Calculated properties

r²SCAN gives silver gallium selenide (No. 39) a total energy with respect to the I-42d-ordered phase of 47.77 meV atom⁻¹.
GGA-PBEsol predicts that Ga2AsSb (Fdd2) (I-4 order) has a total energy with respect to the I-42d-ordered phase of 0.000 meV atom⁻¹.